First-principles data

HfRuSn (P-62m, hexagonal) by r2SCAN meta-GGA → colour CIELAB (L*) 77, colour CIELAB (a*) -2, colour CIELAB (b*) 1, colour CIELAB (C*) 3
Mg2WRh5B2 (P4/mbm) by r2SCAN meta-GGA → unscreened plasma energy of free electrons 3.64 eV, least unscreened plasma energy over polarisations 2.89 eV, lowest plasmon 16.82 eV, sunlight absorbed by an opaque piece 46 %, daylight through a 10 nm film 26 %, width of hyperbolic range 0.00 eV
La3IrC4 (C2/m, monoclinic) by r2SCAN meta-GGA → permittivity at 633 nm (ε1) -1.5, permittivity at 633 nm (ε2) 9.3
LiCuGa2Se4 (I-42m, tetragonal) by r2SCAN meta-GGA → hole mass (in the ab plane) 0.83 m_e, hole mass (along c) 1.1 m_e
Ta6Mo5Co (Immm, orthorhombic) by r2SCAN meta-GGA → sizes of spin moments (with spin-orbit coupling, Co) 1.24 μB
CsCeF6 (P42/m) by r2SCAN shifted to the HSE06 gap → computed onset above band gap 0.05 eV, onset of direct absorption at 10 per μm 3.41 eV, direct absorption at 589 nm 0.00 per μm, efficiency of an ideal solar cell 0.5 μm thick by direct absorption 7.0 %
Rh2CuSb (I4/mmm, tetragonal) by r2SCAN meta-GGA → bulk modulus 201 GPa
CrWMoO6 (P-31c, trigonal) by r2SCAN+U → computed band gap 1.9 eV
RhGeS3 (P21/m, monoclinic) by r2SCAN+rVV10 → interband ε2 (3 eV) 12, interband ε2 (5 eV) 8.6
Mg2Pt3Al5 (Cmc21) by r2SCAN meta-GGA → plasma frequency 4.17 eV, rms Fermi velocity 5.99 ×10⁵ m/s, resistivity times mean free path 18.5 ×10⁻¹⁶ Ω m², lowest plasma frequency 3.35 eV, highest plasma frequency 5.24 eV, resistivity times mean free path along best axis 12.2 ×10⁻¹⁶ Ω m²
ordered GeTe0.8Se0.2 (I4/mmm, tetragonal) by r2SCAN+rVV10 → mean Bader charge (Ge) 0.48 e, mean Bader charge (Te) -0.42 e, mean Bader charge (Se) -0.71 e
GdMnTeO6 (C2/c, monoclinic) by r2SCAN+U → net magnetic moment 1.2 μB per atom
LaY3Pt2 (Pmc21, orthorhombic) by r2SCAN meta-GGA → colour CIELAB (L*) 78, colour CIELAB (a*) -1, colour CIELAB (b*) 13, colour CIELAB (C*) 13
Hf4GaC2 (Cmcm, orthorhombic) by r2SCAN meta-GGA → interband ε2 (3 eV) 14, interband ε2 (5 eV) 8.1
AgAu2 (Cmcm) by r2SCAN meta-GGA → field gradient Vzz (Ag) -1.24 ×10²¹ V/m², field gradient's asymmetry (Ag) 0.28
elpasolite Cs2KInF6 (Fm-3m, cubic) by r2SCAN shifted to the HSE06 gap → refractive index at long wavelengths 1.48, electronic permittivity 2.19, refractive index at 589 nm 1.49, Abbe number 87, onset of direct absorption at 1 per μm 8.22 eV, computed onset above band gap 0.39 eV